formula & symmetry & system & measured & functional & result \\
\hline
(1 1 0)-oriented Y12MgCo5 surface & #71 & - & - & r2SCAN meta-GGA & surface energy 1.05 J/m² \\
La2Ru5B4 & #69 & - & - & the RPA on the volume (on r2SCAN's orbitals) & volume by the RPA 14.37 Å³ per atom \\
BiGeTe3 & P-31m & - & - & optB86b-vdW & formation energy -0.14 eV per atom \\
SrMg2Bi2 & #164 & - & - & r2SCAN+rVV10 & mean linear thermal expansion at 300 K in the full quasi-harmonic approximation by r2SCAN 15.0 10⁻⁶/K; share of the positive part of the expansion at 300 K that modes with a negative Grüneisen parameter cancel, by r2SCAN 1 % \\
triclinic CaHPO4 & #1 & - & - & r2SCAN meta-GGA & shear modulus 43 GPa; Young's modulus 109 GPa \\
AlB2 & #191 & - & density = 3.19 g/cm³ (hexagonal, X-ray) & r2SCAN meta-GGA & density 3.17 g/cm³; energy above competing phases 18 meV/atom; states at Fermi level 0.12 per eV per atom \\
DyMnSi & Pnma & - & - & r2SCAN meta-GGA & formation energy -0.67 eV per atom \\
BaMg2P2 & #164 & - & - & diffusion Monte Carlo on cohesion (with LDA's fixed nodes) & cohesive energy by diffusion Monte Carlo 3.46 eV per atom \\
Ag2HgSnSe2S2 & #7 & - & - & G0W0 with spin-orbit coupling & calculated band gap 0.57 eV \\
LiAgO & #139 & - & - & r2SCAN meta-GGA & formation energy -1.12 eV per atom \\
Th2TiAl3 & #166 & - & - & derived from the RPA on the volume (on r2SCAN's orbitals) & mass of Th per volume by the RPA 5.72 g/cm³ \\
B2O3-II & - & - & B2O3 (phase not stated): cohesive energy = 748.81 kcal/mol, or 6.4943 eV per atom (single crystal, 0 K) & diffusion Monte Carlo on cohesion (with LDA's fixed nodes) & cohesive energy by diffusion Monte Carlo 6.70 eV per atom \\
AgSn2Te3 & #164 & - & - & derived from r2SCAN and from the RPA on the volume (on r2SCAN's orbitals) & shrinkage by the RPA 2.7 % \\
Al4(P2S6)3 & #5 & - & - & diffusion Monte Carlo on cohesion (with LDA's fixed nodes, against r2SCAN+rVV10) & correction by diffusion Monte Carlo to the cohesive energy -0.17 eV per atom \\
SiSe & #36 & - & - & derived from diffusion Monte Carlo on cohesion (with LDA's fixed nodes) and from the RPA on formation and cohesion (on r2SCAN's orbitals) & shortfall of the RPA's cohesive energy 0.18 eV per atom \\
SrCoF5 & #14 & - & - & r2SCAN+U & bulk modulus 64 GPa \\
VMnGa5 & Cmmm & (120) surface & - & r2SCAN meta-GGA & work function 4.38 eV \\
MnCoGa & #107 & - & - & r2SCAN meta-GGA & bulk modulus 157 GPa \\
CeRu4As12 & Im-3 & - & - & r2SCAN meta-GGA & density 7.73 g/cm³; energy above competing phases -23 meV/atom; cohesive energy 4.29 eV/atom; states at Fermi level 0.05 per eV per atom \\
(1 3 0)-oriented TaB surface & #63 & - & TaB (Cmcm): work function = 2.9 eV & r2SCAN meta-GGA & work function 4.67 eV \\
FeB-type TiSi & Pnma & (001) surface & - & r2SCAN meta-GGA & work function 3.95 eV \\
ZrV3O9 & #9 & - & - & HSE06 hybrid DFT & calculated band gap 2.03 eV \\
Nb5S4 & #87 & - & - & r2SCAN meta-GGA & shear modulus 66 GPa; Young's modulus 171 GPa \\
HfNi5 & F-43m & - & - & OFR2 & volume 11.9 Å³ per atom \\
NaPO3 & P-1 & - & - & diffusion Monte Carlo on cohesion (with LDA's fixed nodes, against r2SCAN) & correction by diffusion Monte Carlo to the cohesive energy -0.01 eV per atom \\
(11-23)-oriented Ca3CoRhO6 surface & #167 & - & - & r2SCAN meta-GGA & surface energy 1.21 J/m² \\
MoBr2Cl2 & #71 & - & - & r2SCAN+D4 & largest atomic moment 0.74 μB; magnetisation 0.09 T; lead of parallel spins over the best other order 8 meV per magnetic atom \\
Co3O2F4 & #14 & - & - & r2SCAN+U & largest atomic moment 2.80 μB; magnetisation 0.00 T; lead of parallel spins over the best other order -155 meV per magnetic atom \\
MnFe2Ge3 & #65 & - & - & r2SCAN meta-GGA & magnetic moment 0.00 μB per atom \\
CsHSeO4 & #14 & - & - & r2SCAN meta-GGA & formation energy -1.20 eV per atom \\
CaPtO3 & Cmcm & - & - & r2SCAN meta-GGA & shear modulus 81 GPa; Young's modulus 209 GPa \\
ZrNiSi & #62 & - & - & r2SCAN meta-GGA & bulk modulus 173 GPa \\